{"formula": "BaSrTi2O6", "sg": "No. 38", "case": "indium on the titanium site, sublattice concentration 1/6", "xc": "r2SCAN meta-GGA", "energy of substitution [eV]": 7.07}
{"formula": "Sc2AlN3", "sg": "No. 36", "case": "boron on the aluminum site, sublattice concentration 1/6", "xc": "DFT (PBE)", "remark": "doubtful: it includes the strain energy of another functional's geometry", "energy of substitution [eV]": 1.85}
{"formula": "Li2IrReO6", "sg": "No. 146", "case": "molybdenum on the rhenium site, sublattice concentration 1/4", "xc": "DFT (PBE)", "remark": "doubtful: it includes the strain energy of another functional's geometry", "energy of substitution [eV]": -0.91}
{"formula": "Mo2SSe3", "sg": "No. 156", "case": "iodine on the sulfur site (site 2 of 2), sublattice concentration 1/6", "xc": "PBE+D3(BJ)", "energy of substitution [eV]": 1.65}
{"formula": "MgCdZnO3", "sg": "No. 11", "case": "gold on the cadmium site, sublattice concentration 1/4", "xc": "DFT (PBEsol)", "energy of substitution [eV]": 3.12}
{"formula": "Hf2SSe3", "sg": "No. 6", "case": "tellurium on the selenium site (site 1 of 3), sublattice concentration 1/12", "xc": "rev-vdW-DF2", "energy of substitution [eV]": 0.88}
{"formula": "KLaTi2O6", "sg": "No. 25", "case": "hydrogen on the oxygen site (site 4 of 4), sublattice concentration 1/24", "xc": "DFT (PBEsol)", "energy of substitution [eV]": 3.65}
{"formula": "In2MnFeO6", "sg": "No. 187", "case": "tin on the indium site, sublattice concentration 1/6", "xc": "DFT (PBE)", "remark": "not the ground state", "energy of substitution [eV]": 0.29}
{"formula": "SnSi2Ge3", "sg": "No. 3", "case": "aluminum on the silicon site (site 1 of 3), sublattice concentration 1/8", "xc": "DFT (PBEsol)", "remark": "doubtful", "energy of substitution [eV]": 0.15}
{"formula": "ZrSiC2", "sg": "No. 160", "case": "hafnium on the zirconium site, sublattice concentration 1/7", "xc": "DFT (PBEsol)", "remark": "doubtful", "energy of substitution [eV]": -0.22}
{"formula": "HgZn2SeTe2", "sg": "No. 8", "case": "aluminum on the mercury site, (10-10) biaxial strain ε∥ = +4.5% (ordered-cell indexing), 1 of 4 sublattice sites", "xc": "DFT (PBEsol)", "energy of substitution [eV]": -0.31}
{"formula": "Ga4Al4P3As5", "sg": "No. 6", "case": "silicon on the phosphorus site (next to 2 Al and 2 Ga), sublattice concentration 1/6", "xc": "DFT (PBEsol)", "energy of substitution [eV]": 1.88}
{"formula": "B2AlAsSb2", "sg": "No. 156", "case": "bismuth on the antimony site (4-fold site), sublattice concentration 1/8", "xc": "DFT-LDA", "remark": "doubtful: it includes the strain energy of another functional's geometry", "energy of substitution [eV]": 0.78}
{"formula": "fcc Ir", "sg": "No. 225", "case": "substitutional palladium atom, sublattice concentration 1/27", "xc": "RPBE", "remark": "doubtful: it includes the strain energy of another functional's geometry", "energy of substitution [eV]": 0.54}
{"formula": "TaNb5N6", "sg": "No. 25", "case": "oxygen on the nitrogen site (site 4 of 4), sublattice concentration 1/12", "xc": "SevenNet-0 (machine-learned potential)", "energy of substitution [eV]": -0.77}
{"formula": "InGaAlP3", "sg": "No. 156", "case": "zinc on the gallium site (site 1 of 2), sublattice concentration 1/6", "xc": "r2SCAN+rVV10", "remark": "doubtful: it includes the strain energy of another functional's geometry", "energy of substitution [eV]": 1.06}